Computed values

[DFT (PBEsol)] GaCuMg2Se4 [No. 121]: bulk modulus = 58 GPa
[DFT (PBEsol)] Sn2Cu5Au [No. 38]: bulk modulus = 125 GPa
[DFT (PBEsol)] Hg3CdSe3Te [No. 160]: bulk modulus = 48 GPa
[LDA+U] GaCdCrF6 [No. 149] (remark: doubtful: it relaxed to a cell whose proportions differ from the given one's by over 8%): bulk modulus = 42 GPa
[PET-OMat-S+D3(BJ) (machine-learned potential)] AsSeCl [No. 156]: bulk modulus = 25 GPa
[DFT (PBEsol)] Y2SSe2 [C2/m]: bulk modulus = 47 GPa
[PET-OMat-S (machine-learned potential)] GaCu2ScO4 [No. 164]: bulk modulus = 139 GPa
[PET-OMAD-S (machine-learned potential)] CdTlNaTe2 [No. 12]: bulk modulus = 22 GPa
[DFT (PBEsol)] PtCo3Si8 [No. 221]: bulk modulus = 180 GPa
[DFT (PBEsol)] BeMgSi2P4 [No. 82]: bulk modulus = 86 GPa
[PET-OMat-S (machine-learned potential)] Co4AlTa [No. 216]: bulk modulus = 210 GPa
[PET-MAD-S 1.6 (machine-learned potential)] SnAuCu3Sc [No. 160]: bulk modulus = 111 GPa
[DFT (PBEsol)] MgSc2Si2 [No. 127]: bulk modulus = 91 GPa
[DFT (PBEsol)] CaAg4Au [R3m]: bulk modulus = 93 GPa
[DFT (PBEsol)] Ti2PtAl3 [R-3m]: bulk modulus = 148 GPa
[MACE-MPA-0 (machine-learned potential)] TiWZn4 [F-43m]: bulk modulus = 177 GPa
[DFT (PBEsol)] Zn2CdTe3 [No. 36]: bulk modulus = 46 GPa
[DFT (PBEsol)] TiMoC [P31m]: bulk modulus = 256 GPa
[DFT (PBEsol)] In2PSb [R3m]: bulk modulus = 52 GPa
[DFT (PBEsol)] KCsSe [No. 166]: bulk modulus = 15 GPa
[PET-OMat-S (machine-learned potential)] Hf2ZrCo3Ni3Ga3 [Imm2]: bulk modulus = 155 GPa
[rVV10] ZnYNS [No. 166]: bulk modulus = 49 GPa
[DFT (PBEsol)] Ga4YSr [No. 216]: bulk modulus = 65 GPa
[PET-OMAD-S+D3(BJ) (machine-learned potential)] MgCs2C2O6 [No. 166] (remark: doubtful: it relaxed to a cell whose proportions differ from the given one's by over 8%): bulk modulus = 46 GPa